Computed values

When trigonal Fe(OH)F (P-3m1) is calculated with r2SCAN+rVV10, the density ρ is 3.66 g/cm³, the energy above the convex hull of competing phases is 99 meV/atom, the cohesive energy per atom is 4.32 eV atom⁻¹ and the N(EF) is 0.26 per eV per atom.